Calculated properties

[GGA-PBEsol] orthorhombic Sc6CoNi [Pmmm]: distance from scandium to the furthest atom in its first coordination sphere = 3.305 Å
[HSE] orthorhombic AgCNSe [Pnnm], (010) in-plane biaxial strain of +2.4%, no out-of-plane cell relaxation: calculated E_gap = 3.0 eV